Calculated properties

Crystal; Space group; Case; Theory; Remark; Result
the gas-phase dissociative electron attachment e⁻ + CoCl2(NHMe2) → CoCl(NHMe2)⁻ (as loosely held pieces) + Cl; -; -; ωB97M-V//ωB97X-D3(BJ); not checked against measurements; thermochemical threshold energy at 0 K 3.77 eV
monoclinic ZrO2; P21/c; Si_Zr, net spin 1 μB at charge +1 and 0 μB at charge 0, in a metastable form at charge 0; HSE06; it has rearranged away from the named sites; "mass-weighted displacement ΔQ between the charge states (+1/0) 2.91 amu^½ Å; largest displacement of an atom between the charge states (+1/0) 0.22 Å"
wurtzite GaN with 25% Dy on the cation sublattice; -; stress-free, one quasi-random Ga36Dy12N48 cell; PBEsol; the same calculation in r2SCAN+rVV10 missed its lab check; "optical permittivity perpendicular to c 6.49; optical permittivity along c 6.60"
O at an interstitial site in low-density amorphous InGaZnO4, ρ = 5.24 g cm⁻³; -; at a site where it rests at charge 0 as a peroxide ion, with O bonded to In at 2.15 Å, In at 2.43 Å, and O bonded to In at 2.15 Å, In at 2.23 Å, Fermi level at the conduction band minimum, against ½O2; HISS; "a learned potential made the glass; not checked against measurements, and a related check on crystals missed; a single hole may be bound too weakly; one site in one model; includes a lasting rearrangement of the glass"; formation energy (charge -1) 0.00 eV
Sn single atom + V_S(top) in free-standing 1H-TaS2 monolayer; -; at the transition state for passing through; rev-vdW-DF2; -; deformation energy of the sheet 5.63 eV
the aqueous cleavage of the Si-O bond of Si(OH)2F-OSiH3 (a cluster model of SiO2) by water; -; 3 further explicit waters, in pure water, an alternative to the lowest path found, associative path; LC-ωPBE-D3(BJ)/SMD//B3LYP-D4; this method missed its lab check; Gibbs energy barrier at 25 °C (largest rise from the reactants or any minimum reached first) 64.5 kJ/mol
gas-phase reaction CoCp(CO)2 + HF → CoF(CO)2 + CpH; -; -; transition-state theory on ωB97M-V//PBE0-D3(BJ); "not checked against measurements; unsure, as CCSD(T) disagrees; the products need a change of spin; the barrier from the reactants' complex may be much higher"; "log10 of the rate per molecule in s⁻¹ under 100 Pa of the co-reactant (200 °C) -12.2; log10 of the rate per molecule in s⁻¹ under 100 Pa of the co-reactant (300 °C) -9.6; log10 of the rate per molecule in s⁻¹ under 100 Pa of the co-reactant (400 °C) -7.7"
wet-etch step in which aqueous OH⁻ breaks the Si-O bond of the SiO2 cluster model Si(OH)3-OSiH3; -; no further explicit waters, etchant at 1 mol/L, associative path; LC-ωPBE-D3(BJ)/SMD//B3LYP-D4; "this method missed its lab check; the change with temperature is unreliable; with so few waters the separated reactants lie too high, so the etchant seems too reactive"; log10 of the Eyring rate per bond in s⁻¹ (80 °C, 1 mol/L of etchant) 4.1
amorphous gallium-zinc oxide (1:1 Ga:Zn); -; "O atom (bonded to 1 Ga and 2 Zn; 3.14 Å from the defect) at an O vacancy holding one H (charge -1; as H on metal; the missing O was bonded to 2 Ga and 2 Zn; nearest metals Ga at 1.3 Å, Zn at 1.8 Å, Zn at 2.1 Å, Zn at 3.2 Å and Zn at 3.4 Å)"; LAK on r²SCAN geometries; "such values missed their lab check; a learned potential made the glass; metals trap two of the electrons, and in HSE06 such forms are almost never as stable as charge +1"; quadrupole coupling C_Q of ¹⁷O 4.52 MHz
4H-SiC; P63mc; Be_C, on the 2a site with 4 Si neighbours at a mean 1.89 Å, with the pure elements as reservoirs; HSE06; not checked against measurements; "formation energy with Fermi level at valence band top (charge -1) 7.50 eV; formation energy with Fermi level at valence band top (charge -2) 9.72 eV"
γ-InSe; -; Sb_Se, on the 3a site with 3 In neighbours at a mean 2.65 Å; r²SCAN+rVV10 with HSE06 band edges; this method missed its lab check; "highest stable charge 0.00 e; lowest stable charge -1 e"
amorphous 3:1:1 indium-gallium-zinc oxide; -; "Ga atom (bonded to 5 O; 3.76 Å from the defect) at an O vacancy (charge 0; the missing O was bonded to 3 In; nearest metals In at 1.7 Å, In at 2.0 Å, In at 2.6 Å, Zn at 3.3 Å and In at 3.6 Å)"; r2SCAN; "not checked against measurements; a learned potential made the glass; with the core hole its sign may differ"; "initial-state Ga 1s binding-energy shift (relative to its element's mean in the defect-free film) -0.35 eV; initial-state Ga 1s binding-energy shift (relative to the same atom without the defect) -0.10 eV"
reaction Cu(hfac)(vtms)* → Cu(vtms)* + hfac* on Cu(111); -; hfac: hexafluoroacetylacetonate, vtms: vinyltrimethylsilane, SiC5H12; rev-vdW-DF2; "this method missed its lab check; the top lies below the separated reactants or products"; "activation barrier from the adsorbed reactant 0.12 eV; energy of the transition state relative to the gas-phase reactant -1.09 eV"
amorphous indium-zinc oxide (5:1 In:Zn); -; "O atom (neighbours In at 2.09 Å (which has 4 O), In at 2.13 Å (4 O), In at 2.26 Å (6 O), In at 2.34 Å (6 O); 2.61 Å from the defect) at an O vacancy (charge +2; the missing O was bonded to 3 In and 1 Zn; nearest metals Zn at 2.5 Å, In at 2.6 Å, In at 2.7 Å, In at 2.7 Å and In at 3.0 Å)"; r2SCAN; "such values missed their lab check; a learned potential made the glass"; "quadrupole coupling C_Q of ¹⁷O -2.15 MHz; field-gradient asymmetry η 0.52"
COH* decomposition to CO* + H* over Mo/N-terminated β-Mo2N(001); -; -; harmonic transition-state theory on rev-vdW-DF2; this method missed its lab check on barriers; "log10 of the forward rate constant in s⁻¹ (200 °C) 5.1; log10 of the forward rate constant in s⁻¹ (300 °C) 6.6; log10 of the forward rate constant in s⁻¹ (400 °C) 7.6; log10 of the backward rate constant in s⁻¹ (300 °C, per site at unit coverages) -1.5"
one Pb atom on free-standing monolayer 1H-MoS2 with a 21.8° tilt boundary of pentagons and heptagons, with S-S bonds; -; at the transition state for passing through; r²SCAN+rVV10; -; "distance from the sheet's mid-plane 0.00 Å; Bader charge of Pb 0.86 e; shortest Pb-S distance 2.59 Å; shortest Pb-Mo distance 2.68 Å; deformation energy of the sheet 3.27 eV"
reaction Rh(CH2CHCHCH2)(Cp)* → Rh(CH2CHCCH2)(Cp)* + H* on Rh(211) precovered with 11.2 H per nm²; -; 1.78 nm² cell; r²SCAN+rVV10//rev-vdW-DF2; "the same calculation in rev-vdW-DF2 missed its lab check on clean surfaces' barriers; the slab's lower magnetic state isn't used; it binds differently on the clean surface"; energy of the transition state less that on the clean surface, both relative to the gas 0.45 eV
W; Im-3m; Ni migration by the vacancy mechanism, on W's site, paired with a vacancy of W; optB86b-vdW on r²SCAN geometries; the same calculation in r2SCAN missed its lab check on differences between solutes; "activation energy of diffusion with equilibrium vacancies 4.65 eV; activation energy of diffusion at a fixed vacancy concentration 1.37 eV"
the gas-phase ion-pair formation e⁻ + Ru(OH)2 → Ru(OH)⁺ + OH⁻ + e⁻; -; -; CCSD(T)//ωB97X-D3(BJ); not checked against measurements; thermochemical threshold energy at 0 K 9.96 eV
wurtzite ZnO with 33.3% Mg on the cation sublattice; -; (0001) film at -3% biaxial strain, one quasi-random Zn32Mg16O48 cell, lowest unconstrained path found for polarization reversal in 48 formula units; r2SCAN; not checked against measurements; switching barrier 65.5 meV per formula unit
antipolar orthorhombic Pbca ZrO2 with a gadolinium cation fraction of 6.25% and a compensating oxygen-vacancy concentration of 1.56% of O sites; -; clamped to the polar phase's (001) plane at +2% biaxial strain, in its own lowest orientation, one quasi-random Zr30Gd2O63 cell; HSE06 on r²SCAN+rVV10 geometries; not checked against measurements; energy relative to the polar Pca21 film -7.5 meV per formula unit
F⁺ fragment ion production via e⁻ + C2F5Br → CF2BrCF2 + F⁺ + 2e⁻ in the gas phase; -; parent molecule: bromopentafluoroethane; CCSD(T)//ωB97X-D3(BJ); -; thermochemical threshold energy at 0 K 22.61 eV
ZrN; Fm-3m; free-standing 1.37 nm thick (100) film, 6 atomic layers, 300 K, current along [001]; PBEsol on rescaled r²SCAN geometries; not checked against measurements; "ballistic conductance per width 15.3 G₀/nm; ballistic conductance per cross-sectional area 0.867 ×10¹⁵ S/m²; ratio to the bulk's ballistic conductance per area 0.819; ratio to the bulk's conductivity (at the same constant relaxation time) 0.761"
formation of Ta(CH3)2Cl2* and an adsorbed nitrogen atom from Ta(CH3)2NCl2* on nitrogen-terminated ε-TaN(10-11); -; -; rev-vdW-DF2; "this method missed its lab check; a lower path, on which other bonds change too, may exist; the barrier may be too low, as DFT didn't follow the whole path"; activation barrier from the adsorbed reactant 1.50 eV
reaction Mo(OAc)2(g) + e⁻ → Mo(OAc)(g) + OAc⁻(g); -; -; ωB97M-V//ωB97X-D3(BJ); not checked against measurements; thermochemical threshold energy at 0 K 2.30 eV
adsorbed Ga monomer on the p(2×2) buckled-dimer phase of clean Si(100); -; -; PBEsol; the same calculation in r2SCAN+rVV10 missed its lab check on metal adatoms; adsorption energy from the free atom (negative if bound) -3.111 eV
cubic rocksalt (B1) Ga0.75Sc0.25N with 16.7% aluminum substitution on the cation sublattice; -; stress-free, one quasi-random Ga28Sc12Al8N48 cell; r2SCAN; the same calculation in r2SCAN+rVV10 missed its lab check; energy relative to the wurtzite phase 465.5 meV per formula unit
hydroxylated (001) face of anatase-phase TiO2 bearing 4.7 terminal OH groups per square nanometer; -; "O atom (in C9H21O6Ti; bonded to C and O; accepting an H bond from O) of the adsorbed product of the step O-Ti(OiPr)3* + O3 → O-Ti(OiPr)2(OCMe2-OOOH)* (earlier: Ti(OiPr)4 binds at O-H and loses OiPr as iPrOH), coverage 0.78 per nm²"; HSE06 ΔSCF on r²SCAN+rVV10 geometries; "not checked against measurements; the real surface's full reconstruction is left out; the product may have lower forms"; core-level O 1s binding-energy shift (relative to O bonded to O in gaseous O3) -3.37 eV
the reaction Al(CH3)2* + TaI5* → Al(CH3)2I* + TaI4* on Al-terminated Al3Ta(110); -; -; RPBE//rev-vdW-DF2; "a lower minimum lies just before the saddle; further bonds break past the saddle"; activation barrier from the separately adsorbed reactants 0.06 eV
a-Si3N4 surface model with 4.3 NH2 sites and 4.3 NH sites per nm²; -; etch step (*N)3Si(NH2) + HF(g) + H2O(g) → (*N)3SiF + H2O(g) + NH3(g) (HF replacing NH2, with H2O as the proton's relay), at the Si that starts bonded to N at 1.73, N at 1.73, N at 1.79 and N at 1.79 Å, whose 1.73 Å bond breaks, 1.16 nm² cell; r²SCAN+rVV10; "one patch of a glass that a learned potential made; one site of one small amorphous model; the surface is metastable, as it has a lower form"; "highest occupied level of the slab (before the step, relative to vacuum) -4.52 eV; lowest unoccupied level of the slab (before the step, relative to vacuum) -0.78 eV"
gas-phase dissociative ionization e⁻ + MoCl2(PMe3) → MoCl(PMe3) + Cl⁺ + 2 e⁻; -; -; r²SCAN-D4//ωB97X-D3(BJ); not checked against measurements; thermochemical threshold energy at 0 K 17.08 eV
HfO2; P21/c; baddeleyite structure, axes a < b < c, β = 100°, in compression along [001], other stresses relaxed; PBEsol; -; "true compressive stress (at 0.8% compressive strain) 1.51 GPa; true compressive stress (at 2% compressive strain) 3.69 GPa; true compressive stress (at 4% compressive strain) 7.18 GPa; true compressive stress (at 6% compressive strain) 10.6 GPa; true compressive stress (at 8% compressive strain) 13.8 GPa; true compressive stress (at 10% compressive strain) 16.5 GPa"